HfO₂/SiO₂ on a (110)-oriented silicon substrate, O vacancy (charge +2; 0.6 Å into the amorphous SiO2 from the SiO2/HfO2 interface nearest the channel's upper face; nearest its centre are O at 1.7 Å, Hf at 2.3 Å and O at 2.5 Å) in a stack by PBEsol on HSE06 geometries (remark: atoms' shifts narrowly missed their lab check; one small model of the interface; includes a wider rearrangement of the stack) → defect-induced initial-state O 1s CLS of a single atom at 1.7 Å from the centre of the defect 0.92 eV, defect-induced initial-state Hf 4f CLS of a single atom at 2.3 Å from the centre of the defect 0.58 eV, defect-induced initial-state O 1s CLS of a single atom at 2.5 Å from the centre of the defect 0.80 eV, defect-induced initial-state Hf 4f CLS of a single atom at 2.5 Å from the centre of the defect 0.09 eV, defect-induced initial-state O 1s CLS of a single atom at 2.6 Å from the centre of the defect 0.60 eV, defect-induced initial-state O 1s CLS of a single atom at 2.7 Å from the centre of the defect 0.67 eV
amorphous SiO2 on amorphous InGaZnO4, Ga vacancy with added H (charge -2; 3.0 Å into the amorphous InGaZnO4 from the interface; nearest its centre are H at 0.7 Å, O at 1.4 Å and O at 1.5 Å) in a stack by PBEsol on HSE06 geometries (remark: atoms' shifts narrowly missed their lab check; one small model of the interface; includes a wider rearrangement of the stack) → defect-induced initial-state O 1s CLS of a single atom at 2.8 Å from the centre of the defect -0.62 eV, defect-induced initial-state Ga 2p CLS of a single atom at 2.8 Å from the centre of the defect -0.51 eV, defect-induced initial-state O 1s CLS of a single atom at 2.9 Å from the centre of the defect -0.82 eV, defect-induced initial-state In 3d binding-energy shift for one atom 3.2 Å from the defect center (lower-valued of 2 site types at that distance) -0.61 eV, initial-state contribution to the defect-induced In 3d binding-energy shift ΔEB of an individual atom 3.2 Å from the defect center (algebraically higher of 2 distinct shifts at that distance) -0.12 eV, defect-induced initial-state O 1s binding-energy shift for one atom 3.2 Å from the defect center (lower-valued of 2 site types at that distance) -0.36 eV